{"formula": "monoclinic silver orthovanadate", "xc": "HSEsol", "net moment [μB/atom]": 0.00}
{"formula": "monoclinic Pb11ZnSn4Te16", "sg": "Cm", "xc": "HSEsol", "net moment [μB/atom]": 0.00}
{"formula": "tetragonal TmAu4", "sg": "I4/m", "xc": "r²SCAN", "remark": "4f moments left out", "net moment [μB/atom]": 0.00}
{"formula": "NaNb6Se8", "sg": "P-3", "xc": "r²SCAN+rVV10", "net moment [μB/atom]": 0.00}
{"formula": "orthorhombic Cu2SnSeS2", "sg": "Cmc2_1", "xc": "HSE", "net moment [μB/atom]": 0.00}
{"formula": "Ta4MoAs4", "sg": "I4/m", "xc": "r²SCAN", "net moment [μB/atom]": 0.00}
{"formula": "Rb2SnO3", "sg": "Cmcm", "xc": "HSE06+D3", "net moment [μB/atom]": 0.00}
{"formula": "CuInCr4S8", "sg": "F-43m", "xc": "r²SCAN", "net moment [μB/atom]": 0.00}
{"formula": "orthorhombic Nd6P4Te", "sg": "Cmcm", "xc": "r²SCAN", "remark": "4f moments left out; the magnetic order is undecided", "net moment [μB/atom]": 0.06}
{"formula": "cubic gallium(III) antimonide", "xc": "HSEsol", "net moment [μB/atom]": 0.00}
{"formula": "In5P3S3", "sg": "Pmm2", "xc": "r²SCAN+rVV10", "net moment [μB/atom]": 0.00}
{"formula": "orthorhombic PtGe3", "sg": "Cmce", "xc": "r²SCAN", "net moment [μB/atom]": 0.00}